First-principles data

Within r²SCAN with HSE06 band edges, the interface between crystalline Cu3Mo and a-ZrO2, interfacial oxygen 7 nm⁻² (remark: a learned potential made the glass; doubtful) is found to have a hole barrier of 3.138 eV.